Calculated properties

compound; symmetry; system; functional; remark; result
L21 InCu2Lu; -; under 15 GPa pressure; PET-MAD-S 1.6 (machine-learned potential); without LO-TO splitting; top optical phonon 204 cm-1
SnNbBa2O6; P4/mmm, no. 123; -; SevenNet-l3i5 (machine-learned potential); -; bulk modulus 133 GPa
Ru2Pb3O7; I4/mmm, no. 139; -; SevenNet-0 (machine-learned potential); -; lowest optical phonon at the zone centre (negative if imaginary) -131.8 cm⁻¹
rhombohedral Cr2Se3; R-3, no. 148; +1.2% biaxial strain parallel to (0001); DFT-PBE; doubtful; "density of states within about 0.2 eV of the Fermi level 0.150 states/eV per atom; spin polarisation near the Fermi level 97.50 %"